Calculated properties

[PBE+D3] GaAl3N4 (P3m1), (11-20) surface, 4.7 Å film (remark: doubtful: it includes the strain energy of another functional's geometry): surface energy σ = 2.46 J/m2
[DFT (PBEsol)] Ge3SSeTe (Cm), (010) surface, 4.0 Å film (remark: doubtful: it includes the strain energy of another functional's geometry): surface energy σ = 0.27 J/m2
[PBE+D4] BaSrF2Cl2 (Imma), (110) surface, 8.6 Å film (remark: doubtful: it includes the strain energy of another functional's geometry): surface energy σ = 0.48 J/m2
[PBE+D3(BJ)] corundum-type indium(III) oxide (0001) surface, 4.9-Å-thick slab: surface energy σ = 1.36 J/m2
[DFT (PBE)] ordered Hf0.5Ti0.5Si (010) surface (Pmc21), 15.4-Å-thick slab: surface energy σ = 2.36 J/m2
[DFT-LDA] TiGeSb (P4/nmm), (100) surface, 7.4 Å film (remark: doubtful: it includes the strain energy of another functional's geometry): surface energy σ = 1.58 J/m2
[DFT (PBE)] Sc5YN6 (100) surface (C2/m), 6.9-Å-thick slab: surface energy σ = 1.33 J/m2
[PBE+D2] ordered Mg0.6Zn0.4O (001) surface (Immm), 22.7-Å-thick slab (remark: doubtful: it includes the strain energy of another functional's geometry): surface energy σ = 1.90 J/m2
[r2SCAN meta-GGA] SnPb4Se5 (110) surface (I4/mmm), 6.1-Å-thick slab (remark: doubtful: it includes the strain energy of another functional's geometry): surface energy σ = 0.15 J/m2
[DFT (PBE)] tungsten (W) (Im-3m), (111) slab, 3.6-Å-thick slab (remark: doubtful: it includes the strain energy of another functional's geometry): surface energy σ = 3.54 J/m2 [experiment: W (Im-3m): mean surface energy 2.9 J/m² (crystal-vapor)]
[SevenNet-l3i5 (machine-learned potential)] Cu3Au-type AuAg3 (111) surface, 4.7-Å-thick slab: surface energy σ = 0.76 J/m2
[DFT (PBEsol)] zincblende gallium arsenide (110) surface, 18.3-Å-thick slab (remark: doubtful: it includes the strain energy of another functional's geometry): surface energy σ = 0.68 J/m2 [experiment: surface energy 0.76 J/m² (single crystal, (110) face, double cantilever beam)]
[DFT (PBEsol)] Cu5In3O4 (100) surface (P2), 9.0-Å-thick slab (remark: doubtful: it includes the strain energy of another functional's geometry): surface energy σ = 0.52 J/m2
[MACE-MPA-0 (machine-learned potential)] NbTiO4 (010) surface (Cmmm), 6.8-Å-thick slab: surface energy σ = 0.43 J/m2
[r2SCAN+D3(BJ)] rocksalt tantalum carbide (110) surface, 11.0-Å-thick slab: surface energy σ = 3.93 J/m2 [experiment: TaC (phase not stated): mean surface energy 1.29 J/m² (1373 K)]
[DFT (PBE)] InSc2N3 (010) surface (Immm), 9.2-Å-thick slab: surface energy σ = 0.94 J/m2
[CHGNet 0.3.0+D3(BJ) (machine-learned potential)] α-gallium(III) oxide (0001) surface (R-3c), 9.0-Å-thick slab: surface energy σ = 0.90 J/m2
[EAM (force field)] Cu (Fm-3m), (111) surface, 22.6 Å film: surface energy σ = 1.24 J/m2 [experiment: Cu (Fm-3m): mean surface energy 1.73 J/m² (at high temperature, zero creep)]
[rigid-ion Morse (force field)] tetragonal germania (001) surface, 4.3-Å-thick slab: surface energy σ = 2.82 J/m2
[CHGNet 0.3.0 (machine-learned potential)] NaSi2N3 (110) surface (Cmc21), 9.5-Å-thick slab: surface energy σ = 1.14 J/m2
[r2SCAN meta-GGA] ordered Ga0.2Al0.8Sb (100) surface (Imm2), 4.3-Å-thick slab: surface energy σ = 0.52 J/m2
[DFT (PBEsol)] Mo3W2Nb (010) surface (Amm2), 4.5-Å-thick slab (remark: doubtful: it includes the strain energy of another functional's geometry): surface energy σ = 3.22 J/m2
[PET-OMAD-S (machine-learned potential)] Ga2Pt2Y (100) surface (I4/mmm), 8.3-Å-thick slab: surface energy σ = 1.40 J/m2
[SevenNet-0 (machine-learned potential)] beta-mercury sulfide (110) surface (F-43m), 4.2-Å-thick slab: surface energy σ = 0.07 J/m2